Computed values

Ta₂Si₂CGe₃ (space group Cmm2); PET-MAD-S 1.6 (machine-learned potential); atomic volume: 17 A^3/atom
LaAlTiO₅ (space group C2/c), (001) biaxial strain, ε = -3%; r2SCAN; atomic volume: 12 A^3/atom